DFT results

MgO (Fm-3m), Hf on Mg's site, charge +1, 1 unpaired electron
functional: GGA-PBEsol
hafnium–oxygen distance for the 2 closest oxygen neighbors: 2.08 Å
Hf–O distance (3rd to 6th nearest O atoms): 2.17 Å